Calculated properties

Sc4Sb3S (Cmmm) / r²SCAN+rVV10 / average volume per atom 23 A^3/atom
PbBi4Si5O18 (Pm) / r²SCANh / E_form -2.2 eV/atom
ordered InSb0.5As0.5 (P-4m2), phosphorus interstitial / the study of a defect (r²SCAN+rVV10, against HSE06's band edges) / defect formation energy E_f (EF at midgap, most favorable chemical potentials) 2.44 eV / formation energy of the interstitial with the Fermi level at midgap, referenced to the pure element 2.14 eV
ZnSc2S4 thiospinel / r²SCAN+rVV10 / shear modulus 37 GPa / modulus of elasticity in tension 96 GPa
Ag3Cd2In3Se8 (P-4) / r²SCAN+rVV10 / shear modulus 13 GPa / modulus of elasticity in tension 36 GPa
Cs2ZnSe2 (Ibam) / DFT-HSE06 / E_form -1.2 eV/atom
tetragonal Fe2B (112) (I4/mcm) / DFT-r2SCAN / surface energy σ 2.6 J m-2
AuCd-type MoIr (011) / DFT-r2SCAN / surface energy σ 2.9 J m-2
HfSnO4 (P2/c), carriers: electrons / DFT-HSE06 / me* (HSE06, lightest direction) 0.39 m_0 / effective mass m* of electrons along the axis of largest mass from the HSE06 hybrid functional 0.85 m_0 / assured electron DOS mass mde calculated with the HSE06 hybrid functional 0.49 m_0 / HSE06 Fermi surface complexity factor for electrons 1 / assured HSE06 conduction-band complexity factor 1 / minimum vertical separation between the two lowest conduction bands near the CBM (HSE06) 1.23 eV
Na3LiGa4Se6 (C2/m) / r²SCAN+rVV10 / mass per unit volume 4.24 g/cm^3 / signed distance to the hull of all other phases (positive above) 24 meV/atom / cohesive energy of the solid 3.36 eV/atom
Zn2Ga2O5 (R3m) / DFT-HSE06 / calculated Eg (direct) 2.98 eV
Rb6OBr4 (R-3c) / DFT-HSE06 / calculated Eg (direct) 2.86 eV